Simulation summary

potassium cuprate(III) (space group Cmcm) / r2SCAN+U / E_f -1.24 eV per atom
TiTa2O6 (space group P42/mnm) / r2SCAN / mean discharge potential against lithium with a lower cut-off of 0.05 V 0.72 V / capacity for lithium uptake on discharge to 0.05 V 601 mAh/g / volumetric change when discharged against lithium to a 0.05 V cut-off 82 %
PuCaNaF₆ (space group P3) / r2SCAN / E_f -3.93 eV per atom
Ba2ScHO3 (space group I4mm) / HSE06 / calculated minimum direct energy gap 5.11 eV
Fe₃CoO₆ (space group Cm) / HSE06 / site magnetic moment (max.) 3.95 μ_B / magnetization 0.00 T / energy by which FM order is favored over the best competing order -186 meV per magnetic atom
K2PdCl5 (space group P4/mmm) / HSEsol / volume 28.2 Å^3/atom
TlSb₂AsTe₂ (space group P3̄m1) / r2SCAN+rVV10 / E_f -0.11 eV per atom
AlGaCs₂H₄ (space group Pmma) / HSE06 / calculated E_g 1.30 eV